* NbNiSn in F-43m, cubic: r2SCAN heat of formation -0.19 eV/atom